Task: estimate the ωB97M-V/SMD//B3LYP-D4 result for the second transition state in the aqueous cleavage of the Si-H bond of SiH(SiH3)(OH)-H (a cluster model of silicon) by F⁻ (3 further explicit waters, etchant at 1 mol/L, associative path; at this point: Si-H breaks and 2 H transfers).
Answer: Si-H Wiberg bond order (bond to the leaving group) 0.23, IAO-derived charge of the silicon center 1.19 e and leaving-hydrogen IAO charge -0.30 e

Q: What does ωB97M-V/SMD//B3LYP-D4 give for the first transition state in the aqueous cleavage of the Si-H bond of Si(OSiH3)2(SiH3)-H (a cluster model of silicon's native oxide) by F⁻ with NH4⁺ (3 further explicit waters, etchant at 1 mol/L, its parts already together, associative path; at this point: Si-F forms)?
A: The Si-H Wiberg bond order (bond to the leaving group) is 0.88, the IAO-derived charge of the silicon center is 1.19 e, the leaving-hydrogen IAO charge is -0.18 e and the Wiberg bond order (WBO) of the forming silicon–fluorine bond is 0.17.

Q: What does ωB97M-V/SMD//B3LYP-D4 give for the first transition state in the aqueous cleavage of the Si-H bond of SiH2(NH2)-H (a cluster model of hydrogen-rich nitride or polysilazane) by HF2⁻ (3 further explicit waters, etchant at 1 mol/L, associative path; at this point: Si-F forms)?
A: The Si-H Wiberg bond order (bond to the leaving group) is 0.87, the IAO-derived charge of the silicon center is 0.96 e, the leaving-hydrogen IAO charge is -0.22 e and the Wiberg bond order (WBO) of the forming silicon–fluorine bond is 0.17.